DFT results

Calculations on the orthorhombic PdNiGeSi(100) surface (No. 31) (t_film = 6.9 Å) with DFT (LDA) yield an E_vac − EF of 4.71 eV.
With DFT-PBEsol, we obtain for the (001) facet of orthorhombic Co₃B (tricobalt boride) (No. 62) (t_film = 6.5 Å) an E_vac − EF of 5.08 eV.